AlN (space group P6₃mc, No. 186), periodically ordered alloy containing 1 B_Al per 8 Al lattice sites, WZ structure, P3m1 Al₇BN₈ cell, charge state q = 0, (101̄0)[1̄21̄0] shear loading, other σ_ij = 0 by RPBE (remark: not checked against measurements; the pure host may fail in another way; the functionals may not fail in the same way; earlier instabilities weren't tested) => solute-induced relative change in the ideal shear strength (ISS) of the host -24.2 %